Simulation summary

## ordered In0.5Al0.5P0.5Sb0.5 (space group Pmm2, orthorhombic), neutral indium vacancy (site 1 of 3), 24-atom supercell, elemental reference states
MACE-MPA-0 (machine-learned potential) results
E_form: 0.74 eV